{"formula": "the gas-phase dissociative electron attachment e⁻ + SeI2 → SeI + I⁻", "xc": "r2SCAN-D4//ωB97X-D3(BJ)", "remark": "not checked against measurements", "minimum energy thermochemically required for the reaction at 0 K [eV]": -1.49}
{"formula": "gas-phase dissociative ionization e⁻ + InMe2Et → InMe2 + C2H5⁺ + 2 e⁻", "xc": "CCSD(T)//ωB97X-D3(BJ)", "remark": "not checked against measurements", "minimum energy thermochemically required for the reaction at 0 K [eV]": 10.60}
{"formula": "the gas-phase dissociative ionization e⁻ + Ni(CO)3(PF3) → Ni(CO)2(PF3)⁺ + CO + 2 e⁻", "xc": "r2SCAN-D4//ωB97X-D3(BJ)", "remark": "not checked against measurements; the double hybrid and the other functionals disagree", "minimum energy thermochemically required for the reaction at 0 K [eV]": 10.02}
{"formula": "loss of F⁻ from AlHFCl on gas-phase electron attachment to leave neutral AlHCl", "xc": "CCSD(T)//ωB97X-D3(BJ)", "remark": "not checked against measurements", "minimum energy thermochemically required for the reaction at 0 K [eV]": 3.44}
{"formula": "dissociative attachment process e + CaI2 → I + CaI⁻ in the gas phase", "xc": "ωB97M-V//ωB97X-D3(BJ)", "remark": "not checked against measurements", "minimum energy thermochemically required for the reaction at 0 K [eV]": 2.30}
{"formula": "OH⁺ + IrO2 + 2e⁻ fragmentation channel of gas-phase IrO2(OH) under electron impact", "xc": "CCSD(T)//ωB97X-D3(BJ)", "remark": "not checked against measurements; some of this molecule's thresholds have a large triples correction", "minimum energy thermochemically required for the reaction at 0 K [eV]": 16.50}
{"formula": "neutral loss of OH on electron ionization of gaseous GaH(OH) (products: GaH⁺ + OH + 2 e⁻)", "xc": "B2GP-PLYP-D3(BJ)//ωB97X-D3(BJ)", "remark": "not checked against measurements", "minimum energy thermochemically required for the reaction at 0 K [eV]": 11.33}
{"formula": "gas-phase ion-pair formation e⁻ + CoCl2(py) → CoCl2⁻ + pyridine⁺ + e⁻", "case": "py: pyridine", "xc": "B2GP-PLYP-D3(BJ)//ωB97X-D3(BJ)", "remark": "not checked against measurements; spin-contaminated", "minimum energy thermochemically required for the reaction at 0 K [eV]": 7.81}
{"formula": "gas-phase dissociative ionization e⁻ + nHexNH2 → CH3CH2CH2CH2CH2⁺ (rearranged) + CH2NH2 + 2 e⁻", "case": "parent molecule: hexylamine", "xc": "PBE0-D3(BJ)//ωB97X-D3(BJ)", "minimum energy thermochemically required for the reaction at 0 K [eV]": 10.20}
{"formula": "gas-phase dipolar dissociation e⁻ + Ru(CO)2(PH3) → Ru(CO)2⁻ + PH3⁺ + e⁻", "xc": "ωB97M-V//ωB97X-D3(BJ)", "remark": "not checked against measurements", "minimum energy thermochemically required for the reaction at 0 K [eV]": 10.01}
{"formula": "gas-phase ion-pair formation e⁻ + Ti(NH2)2(NMe2)2 → Ti(NH2)(NMe2)2⁺ + NH2⁻ + e⁻", "xc": "ωB97M-V//ωB97X-D3(BJ)", "remark": "not checked against measurements", "minimum energy thermochemically required for the reaction at 0 K [eV]": 8.93}
{"formula": "the gas-phase dissociative ionization e⁻ + nBuOH → CH2CH2OH⁺ (rearranged) + C2H5 + 2 e⁻", "case": "parent molecule: 1-butanol", "xc": "r2SCAN-D4//ωB97X-D3(BJ)", "minimum energy thermochemically required for the reaction at 0 K [eV]": 9.79}
{"formula": "gas-phase ion-pair formation e⁻ + ZnMe(NHMe) → Zn(NHMe)⁺ + CH3⁻ + e⁻", "xc": "B2GP-PLYP-D3(BJ)//ωB97X-D3(BJ)", "remark": "not checked against measurements; a ground state's spin is unsure", "minimum energy thermochemically required for the reaction at 0 K [eV]": 10.86}
{"formula": "gas-phase dissociative ionization e⁻ + GeMe3(Me-amd) → GeMe3⁺ + Me-amd + 2 e⁻", "case": "Me-amd: N,N'-dimethylacetamidinato", "xc": "PBE0-D3(BJ)//ωB97X-D3(BJ)", "remark": "not checked against measurements", "minimum energy thermochemically required for the reaction at 0 K [eV]": 9.50}
{"formula": "neutral loss of NH3 on electron ionization of gaseous SnCl2(NH3) (products: SnCl2⁺ + NH3 + 2 e⁻)", "xc": "B2GP-PLYP-D3(BJ)//ωB97X-D3(BJ)", "remark": "not checked against measurements", "minimum energy thermochemically required for the reaction at 0 K [eV]": 10.87}
{"formula": "gas-phase dissociative ionization e⁻ + AsMe2(SMe) → AsMe(SMe) + CH3⁺ + 2 e⁻", "xc": "PBE0-D3(BJ)//ωB97X-D3(BJ)", "remark": "not checked against measurements", "minimum energy thermochemically required for the reaction at 0 K [eV]": 12.50}
{"formula": "formation of the GaH⁺/Cl⁻ ion pair in electron collisions with free GaHCl molecules", "xc": "PBE0-D3(BJ)//ωB97X-D3(BJ)", "remark": "not checked against measurements", "minimum energy thermochemically required for the reaction at 0 K [eV]": 7.85}
{"formula": "gas-phase dissociative electron attachment e⁻ + 1-C6H12 → CH2CHCH2CH2CH2⁻ + CH3", "case": "parent molecule: 1-hexene", "xc": "r2SCAN-D4//ωB97X-D3(BJ)", "remark": "not checked against measurements", "minimum energy thermochemically required for the reaction at 0 K [eV]": 3.44}
{"formula": "the gas-phase dissociative ionization e⁻ + NiF → Ni + F⁺ + 2 e⁻", "xc": "CCSD(T)//ωB97X-D3(BJ)", "remark": "not checked against measurements", "minimum energy thermochemically required for the reaction at 0 K [eV]": 21.80}
{"formula": "gas-phase dissociative electron attachment e⁻ + InMe2(dmp) → InMe(dmp) + CH3⁻", "case": "dmp: 3-dimethylaminopropyl", "xc": "PBE0-D3(BJ)//ωB97X-D3(BJ)", "remark": "not checked against measurements", "minimum energy thermochemically required for the reaction at 0 K [eV]": 2.78}
{"formula": "the gas-phase dissociative ionization e⁻ + SiMe3(dmp) → SiMe3⁺ + dmp + 2 e⁻", "case": "dmp: 3-dimethylaminopropyl", "xc": "B2GP-PLYP-D3(BJ)//ωB97X-D3(BJ)", "remark": "not checked against measurements", "minimum energy thermochemically required for the reaction at 0 K [eV]": 9.92}
{"formula": "loss of O⁻ from MoO2FCl on gas-phase electron attachment to leave neutral MoOFCl", "xc": "CCSD(T)//ωB97X-D3(BJ)", "remark": "not checked against measurements; some of this molecule's thresholds have a large triples correction", "minimum energy thermochemically required for the reaction at 0 K [eV]": 4.89}
{"formula": "the gas-phase dissociative ionization e⁻ + Ir(CO)(PH3) → Ir(PH3) + CO⁺ + 2 e⁻", "xc": "r2SCAN-D4//ωB97X-D3(BJ)", "remark": "not checked against measurements", "minimum energy thermochemically required for the reaction at 0 K [eV]": 16.53}
{"formula": "gas-phase ion-pair formation e⁻ + InMe(AsH3) → InMe⁻ + AsH3⁺ + e⁻", "xc": "ωB97M-V//ωB97X-D3(BJ)", "remark": "not checked against measurements", "minimum energy thermochemically required for the reaction at 0 K [eV]": 9.72}